{"formula": "sapphire (Al₂O₃)", "case": "indium-for-aluminum substitution (In_Al), total spin moment of 1 μB in the -1 charge state and 0 μB in the -2 charge state", "xc": "r²SCAN", "remark": "one charge is never the lowest (negative U)", "mass-weighted structural difference ΔQ = (Σ mi ΔR_i²)^½ between charge states -1 and -2 [amu^½ Å]": 2.45, "largest single-atom relaxation between charge states -1 and -2 [Å]": 0.19}